DFT results

| formula | symmetry | case | method | remark | heat of formation [eV atom⁻¹] | lab value |
|---|---|---|---|---|---|---|
| Cs3FBr2 | P-6m2 | - | DFT-PBE | - | -2.1 | - |
| Ti3WGe3Si5 | P2, No. 3 | - | r²SCAN+rVV10 | doubtful: it includes the strain energy of another functional's geometry | -0.4 | - |
| CsNiSnO4 | P2_1, No. 4 | - | PBE+U | - | -1.5 | - |
| Ti2P4S | P-6m2, No. 187 | - | PET-OMAD-S (machine-learned potential) | - | -0.2 | - |
| CoFe | Cmmm, No. 65 | - | DFT-PBE | doubtful: it includes the strain energy of another functional's geometry | 0.0 | - |
| BaMgSe2 | R-3m, No. 166 | - | DFT-PBEsol | - | -1.6 | - |
| Ti3Si5C8 | P-4 | - | rSCAN | - | -0.2 | - |
| AuSbTe2 | R3m, No. 160 | - | PET-OMat-S (machine-learned potential) | - | 0.1 | - |
| FePtB2 | Amm2 | - | PET-OMat-S (machine-learned potential) | - | -0.1 | - |
| ReSSe | - | nanosheet | DFT-r2SCAN | doubtful: it includes the strain energy of another functional's geometry | -0.3 | - |
| SnZn4SeTe4 | R3m, No. 160 | - | rev-vdW-DF2 | - | -0.3 | - |
| Ti5C2N3 | R-3m | - | vdW-DF-C09 | - | -1.8 | - |
| HfMo5N6 | P-31m, No. 162 | - | MACE-MPA-0 (machine-learned potential) | - | -0.5 | - |
| Pt3Pd3Sb2 | I-4m2, No. 119 | - | DFT-PBE | doubtful: it includes the strain energy of another functional's geometry | -0.2 | - |
| HfZrTi2O8 | P422, No. 89 | - | DFT-PBE | - | -3.2 | - |
| AuIn | Pm-3m, No. 221 | - | PBE+D3(BJ) | doubtful: it includes the strain energy of another functional's geometry | -0.1 | AuIn (phase not stated): formation enthalpy = -10.8 kcal/mol (298.15 K) |
| TiSiC2 | P3m1 | - | PET-OMAD-S (machine-learned potential) | - | -0.1 | - |
| Mg4ZrSiO8 | C2/m, No. 12 | - | MACE-MPA-0 (machine-learned potential) | - | -2.9 | - |
| NbW4GeSi9 | I4mm | - | vdW-DF-cx | doubtful: it includes the strain energy of another functional's geometry | -0.4 | - |
| La5Sn3 | P63/mcm | - | DFT-r2SCAN | - | -0.8 | - |
| TiNb2TaC4 | P2/m, No. 10 | - | DFT-PBEsol | - | -0.8 | - |
| In5AlP6 | Cm, No. 8 | - | MACE-MPA-0 (machine-learned potential) | - | -0.3 | - |
| Cs2AgBiCl6 double perovskite | - | - | DFT-PBE | - | -1.4 | - |
| Mg2CdZnO4 | P3m1, No. 156 | P3m1 atomic arrangement with 10% mixed pairs | SevenNet-0 (machine-learned potential) | - | -1.9 | - |
| CoPtNi2 | Pmmm | - | revPBE | doubtful: it includes the strain energy of another functional's geometry | 0.0 | - |
| Mn2HfCrO6 | Pmm2 | - | PBE+U | - | -2.4 | - |
| MgZnO2 | P3m1, No. 156 | - | DFT-r2SCAN | doubtful: it includes the strain energy of another functional's geometry | -2.3 | - |
| PbGe5C6 | P3m1, No. 156 | - | r²SCAN+D3(BJ) | doubtful: it includes the strain energy of another functional's geometry | 0.6 | - |
| LiMgPt4 | P-6, No. 174 | - | optB88-vdW | doubtful: it includes the strain energy of another functional's geometry | -0.5 | - |
| Zr6NiZn | Pm-3 | - | SevenNet-0 (machine-learned potential) | - | -0.1 | - |
| nickeline (NiAs) | P6_3/mmc, No. 194 | - | DFT-r2SCAN | - | -0.3 | formation enthalpy = -72 kJ/mol (hexagonal, 298 K) |
| SnGeTe2 | P4/mmm | - | PET-MAD-S 1.6 (machine-learned potential) | - | -0.1 | - |